First-principles data

1. AgCuIn<sub>2</sub> (space group P-6m2, #187), at the lattice parameters of PdCuIn<sub>2</sub>: r2SCAN calculated band gap 0.0 eV
2. C8H7ClO2Ru (space group P-1): HSE06+D3(BJ) calculated band gap 4.0 eV